Simulation summary

Al$_{2}$PAs [R3m], neutral vacancy on the P sublattice (V$_{\mathrm{P}}$), 28-atom supercell under +1.2% (0001) biaxial strain ({111} of the parent cubic lattice)
functional: LDA
net spin moment of the cell: 1 μB
largest spin moment on one atom: 0.200 μB

FeCoNi2 [P4mm]
functional: PBEsol
magnetic moment: 1.34 μB/atom

ZnSnO3 [C2/m], (001) surface, 12.0 Å film
functional: optB86b-vdW+U
electron affinity: 6.30 eV

Al$_{4}$P$_{3}$As [Amm2], substitutional Hg on the Al site (Hg$_{\mathrm{Al}}$) (next to 4 P), 1-in-16 doping, with -1.2% equibiaxial strain parallel to (001)
functional: PBE
calculated widest gap near the Fermi level: 1.139 eV
calculated gap between filled and empty levels: 0.000 eV

IrCuAl$_{2}$ [P4/mmm], (110) surface, 8.4 Å thick layer
functional: PBEsol
mean distance to the nearest neighbour: 2.528 Å
distance between the film's outermost nuclei: 6.594 Å
shortest distance between two atoms: 2.485 Å

MoB4 [Immm]
functional: PBEsol
formation energy: -0.21 eV/atom

Sn$_{2}$W$_{2}$S$_{4}$Te$_{3}$Se [P3m1]
functional: PET-OMAD-S (machine-learned potential)
remark: doubtful: it includes the strain energy of another functional's geometry
energy of mixing from SnWS2Se2 and SnWS2Te2 in the P3m1 structure: 26.56 meV/atom

Na$_{3}$LiCl$_{4}$ [Pm-3m]
functional: PBEsol
mean electronic relative permittivity: 2.658
long-wavelength refractive index (mean over directions): 1.630
birefringence (extraordinary less ordinary index): 0.000

AlInGa2As4 [Pm]
functional: MACE-MPA-0 (machine-learned potential)
energy of mixing from InGaAs2 and AlGaAs2 in the R3m structure: 8.587 meV/atom

Mg2GaAl3O8 [R-3m], Ge substituting for Al, 1 in 6
functional: PBE
remark: doubtful
net spin moment of the cell: 0.360 μB
largest spin moment on one atom: 0.234 μB

TaGe$_{2}$Sb [R3m]
functional: PBE
density of states within about 0.2 eV of the Fermi level: 0.547 states/eV per atom
mean Fermi velocity: 3.902 10⁵ m/s

Sn$_{4}$SSe$_{5}$Te$_{2}$ [P3m1], substitutional Bi on the Te site (Bi$_{\mathrm{Te}}$) (site 1 of 2), Bi doping level: 16.7%
functional: PBE+D3(BJ)
lattice constant a: 3.859 Å
lattice constant c: 24.84 Å
mean distance from the doped site to its 3 nearest neighbours: 3.004 Å
change in volume per atom: 1.440 %

SrCa$_{5}$ [C2/m]
functional: PBE
shortest distance between two atoms: 3.914 Å

InGa4As5 [Imm2]
functional: PBE
volume: 25.0 Å³/atom

Zr2CN [P4/nmm], (100) surface, 6.5 Å film
functional: PBEsol
calculated band gap: 0.00 eV

PtNiSi2 [Pmc21], (010) surface, 17.6 Å film
functional: r2SCAN
work function: 4.73 eV

In$_{3}$PAs$_{2}$ [P3m1], (11-20) surface, 6.5 Å thick layer
functional: PBE
ionization potential: 5.02 eV

rutile titania, (100) surface, 9.3 Å thick layer
functional: MACE-MPA-0 (machine-learned potential)
surface energy: 0.56 J/m2
lab value: TiO2 (rutile, P42/mnm): mean surface energy 2.2 J/m² (anhydrous surface)

Ga$_{2}$AlPAs$_{2}$ [I-4m2], (100) surface, 5.9 Å thick layer
functional: PBEsol
electron affinity: 5.04 eV

Sn$_{2}$SSe$_{3}$ [Pm]
functional: PBEsol+D3(BJ)
calculated band gap: 0.47 eV

WMoSi$_{4}$ [C2/m], (100) surface, 15.6 Å thick layer
functional: PBEsol
work function: 4.50 eV

WPt$_{2}$ [Immm]
functional: PBEsol
lattice constant a: 2.760 Å
lattice constant b: 3.938 Å
lattice constant c: 8.264 Å

Sn$_{3}$S$_{5}$Se [P3m1], neutral Sn self-interstitial (Sn$_{\mathrm{i}}$), supercell of 36 atoms
functional: PBE+D3(BJ)
largest shift of a host atom: 0.442 Å

Hf$_{2}$S$_{2}$SeTe [P3m1], substitutional Lu on the Hf site (Lu$_{\mathrm{Hf}}$) (6-fold site), 1 of 8 replaced
functional: optB88-vdW
remark: doubtful: it includes the strain energy of another functional's geometry
substitution energy: -0.27 eV

InSn [C2/m], (010) surface, 8.5 Å film
functional: PBEsol
mean distance to the nearest neighbour: 3.216 Å
distance between the film's outermost nuclei: 6.478 Å
shortest distance between two atoms: 3.151 Å

SrCaTi2O6 [Fm-3m]
functional: PBEsol+U
volume: 11.9 Å³/atom

AlInP6O18 [P1]
functional: HSE06@PBE
calculated band gap: 6.61 eV

WMoAl$_{10}$ [P312], substitutional Zn on the Al site (Zn$_{\mathrm{Al}}$) (site 2 of 5), 1 of 30 replaced
functional: SevenNet-0 (machine-learned potential)
substitution energy: 0.51 eV

CsI3 [Pnma], (010) surface, 6.8 Å film
functional: SCAN
ionization potential: 5.98 eV

NaLiS$_{3}$ [Cmc2$_{1}$]
functional: rSCAN
remark: doubtful: it includes the strain energy of another functional's geometry
energy of mixing from Na2S3 and Li2S3 in the Cmc21 structure: -12.85 meV/atom

TiS2 [P-3m1], sheet, 4 layers
functional: PBE+D3(BJ)
mean distance to the nearest neighbour: 2.412 Å
height between the outermost atoms: 19.59 Å
mean spacing of the layers: 5.572 Å

alpha′-CoFe, (110) surface, 12.1 Å thick layer
functional: LDA
remark: doubtful: it includes the strain energy of another functional's geometry
surface energy: 2.75 J/m2